Calculated properties

According to LAK, ordered SnS0.5Te1.5 [P2/m, no. 10] has a calculated bandgap energy of 0.00 eV. At the LDA level, a free-standing 2D crystal of MnPSe3 [C2/m, no. 12] (2L) (remark: not the ground state) shows a magnetic moment of 0.98 μB/atom.